DFT results

HfZrO4 (space group Pc), La_Zr–V_O complex, polar orthorhombic phase, Hf and Zr in alternate (001) planes, charge 0, spin 1/2, on the O site with 1 Hf and 2 Zr at a mean 2.11 Å, about C1 symmetry, nucleus: Hf with 6 O at 2.04 to 2.20 Å, with the most spin
functional: HSE06
remark: the isotropic part lacks core polarization
smallest-magnitude principal value of the ¹⁷⁷Hf hyperfine tensor: 136 MHz
¹⁷⁷Hf A-tensor eigenvalue of intermediate magnitude: 138 MHz
largest-magnitude principal value of the ¹⁷⁷Hf hyperfine tensor: 172 MHz

aluminum on the gallium site with added fluorine near the interface of a-Al2O3 on a-InGaZnO4, 2.2 Å into the amorphous InGaZnO4 from interface 1
functional: TASK
remark: one site in one model; one charge is only metastable; the glass itself may hold the carrier; involves a charge at which the stack's own anions bond to each other; an unsure charge correction; the same calculation in HSE06 missed its lab check
thermodynamic charge-state transition energy (+1/-1) measured from the valence band top of amorphous InGaZnO4: -0.27 eV

SWSe/SeWS bilayer of Janus WSSe in the AbA BcB configuration, at +2% biaxial strain, sites lettered from the bottom, anions in capitals
functional: HSE06-D3(BJ) on r2SCAN+rVV10 geometries
remark: not checked against measurements
electrostatic potential of the top vacuum region relative to the bottom one: -40.0 mV

gaseous GaMe3(py), name: trimethyl(pyridine)gallium
functional: ωB97X-D3(BJ)
distance between the central Ga atom and a coordinating C atom: 1.993 angstrom
distance between Ga and N: 2.158 angstrom
angle between two Ga–C bonds: 117 deg
C-Ga-N bond angle (min.): 99 deg
maximum bond angle θ(C-Ga-N): 101 deg